Calculated properties

Within PBEsol, In5N2As3 (C2, #5) (-1% isotropic strain within the (001) plane) is found to have an a of 12.25 Å, a b lattice parameter of 5.589 Å, a c lattice constant of 8.776 Å, a mass per unit volume of 6.256 g/cc, a mean NN distance of 2.310 Å and a shortest As–neighbor distance in the first coordination shell of 2.600 Å.
Hf4CN3 (Cmmm, #65) (-0.75% uniaxial strain parallel to [010]) was studied in PET-OMat-S (machine-learned potential), where its mean atomic volume equals 11.8 Å³ per atom.
Within PBEsol, SrCdO2 (P4/mmm, #123) (constrained to the SrFeO2 lattice) is found to have a B_0 of 221 GPa.
BaSrHgP2 (P3m1, #156) was studied in PBEsol, where its mass per unit volume equals 5.726 g/cc, its mean NN distance equals 2.868 Å, its a equals 4.426 Å, its c lattice constant equals 8.334 Å and its avg. 1NN shell distance (P site) equals 2.996 Å.